Computed values

Formula	System	Method	Remark	Segregation energy of Ba from the film's middle, negative if favorable [eV per Ba]
a free-standing (110) film of 6 cation layers cut from rutile (P42/mnm) TiO2	2×1 cell, bare, doped with 1 Ba for Ti and 1 O vacancy per 38 Å² cell, dopants in the second cation layer	one-shot HSE06 on r2SCAN+rVV10 orbitals and geometries	the same calculation in r2SCAN+rVV10 missed its lab check	-0.861